[HSE06] hexagonal LuAuGe (P63mc), +1% uniaxial strain along [1-100]: density of states within about 0.2 eV of the Fermi level = 0.104 states/eV per atom
[HSE06] orthorhombic SnVGe2 (Pmc21) (remark: doubtful): density of states within about 0.2 eV of the Fermi level = 0.534 states/eV per atom
[PBEsol] Sn2Si2Ge (R3m), -0.8% uniaxial strain along [0001]: density of states within about 0.2 eV of the Fermi level = 0.054 states/eV per atom, energy relative to the unstrained cell = 0.615 meV/atom, uniaxial stress, positive in tension = -0.956 GPa
[r²SCAN+D3(BJ)] rhombohedral silver gallium selenide (R-3m), on the lattice of AgInSe2: density of states within about 0.2 eV of the Fermi level = 0.225 states/eV per atom, mean Fermi velocity = 3.927 10⁵ m/s